First-principles data

rubidium aluminate (space group #122) by MS1 → electron band mass 0.39 m_e
B₂CSe (space group #122) by PBEsol → electron band mass 0.32 m_e
BaCaBiAsO6 (space group R3) by HSE06 → electron band mass 0.40 m_e
CsNa2SbO4 (space group I-42m) by r2SCAN+D3(BJ) → electron band mass 0.46 m_e
AuAlS2 (space group Pccm) by rev-vdW-DF2 → electron band mass 0.38 m_e
InAl₄PAs₄ (space group #160) by OFR2 → electron band mass 0.35 m_e
In3Ga4P7 (space group R3m) by PBEsol → electron band mass 0.08 m_e
Mg₅Hg₂S₆Se (space group #44) by r2SCAN → electron band mass 0.29 m_e
magnesium mercury telluride (Mg₃HgTe₄) (space group #6) by PBEsol → electron band mass 0.12 m_e
cesium rubidium mercury oxide (CsRbHgO₂) (space group #107) by TASK → electron band mass 1.09 m_e
RbGaAsH (space group #156) by r2SCAN → electron band mass 0.10 m_e
CsGaSbH (space group #156) by LDA → electron band mass 0.06 m_e
Sn₂TeSe₅S (space group #8) by MS0 → electron band mass 0.45 m_e
YTlGeCl₆ (space group #149) by r2SCAN+SOC (remark: doubtful) → electron band mass 1.35 m_e
sodium aluminum hafnium oxide (NaAlHf₂O₆) (space group #146) by r2SCAN+rVV10 → electron band mass 1.56 m_e
Ga₅PAs₃Sb (space group #44) by PBEsol (remark: doubtful: the gap is so narrow that the bands may be inverted) → electron band mass 0.03 m_e
IrPSe (space group #31) by PBEsol (remark: doubtful) → electron band mass 0.54 m_e
IBrCl₂ (space group #2) by rVV10 → electron band mass 0.48 m_e
lithium magnesium phosphide (LiMgP) (space group #166) by LDA → electron band mass 0.32 m_e
PbCd₃Se₂Te₂ (space group #8) by HISS → electron band mass 0.24 m_e
intermetallic TiMnIrSn (space group #216) by r2SCAN → electron band mass 0.68 m_e
magnesium silver indium selenide (Mg₂AgInSe₄) (space group #121) by r2SCAN+D3(BJ) → electron band mass 0.17 m_e
potassium thallium tantalum selenide (KTl₂TaSe₄) (space group #121) by N12 → electron band mass 1.17 m_e
Rb2P5N (space group Fmmm) by r2SCAN+D3(BJ) (remark: doubtful) → electron band mass 0.85 m_e
Al7NAs6 (space group R3) by PBEsol → electron band mass 0.30 m_e
Sn3Si6C (space group Cm) by TASK → electron band mass 0.26 m_e
In₄GaAlP₂As₄ (space group #1) by PBEsol → electron band mass 0.04 m_e
BaAgAuSe2 (space group Cmme) by r2SCAN+SOC → electron band mass 0.33 m_e
NiAgC₄N₄ (space group #63) by r2SCAN+rVV10 (remark: doubtful) → electron band mass 1.24 m_e
RbGaPH (space group #156) by PBEsol+D3(BJ)+SOC → electron band mass 0.14 m_e
BaSnSSe (space group #25) by TASK → electron band mass 0.35 m_e
silver mercury oxide (Ag₂HgO₄) (space group #88) by r2SCAN (remark: doubtful: two programs disagree under PBEsol) → electron band mass 2.32 m_e